Calculated properties

1. BiHfO₆Sb [P312]: hybrid DFT (HSE06) ΔEf -2.04 eV/atom
2. lithium copper arsenide (Li₅CuAs₂) [Pmmn]: r2SCAN+rVV10 ΔEf -0.68 eV/atom
3. potassium yttrium copper selenide (KY₂CuSe₄) [Cmcm]: DFT (r2SCAN) ΔEf -1.77 eV/atom
4. SrIr₂Ga₂ intermetallic [I4/mmm]: DFT (r2SCAN) ΔEf -0.58 eV/atom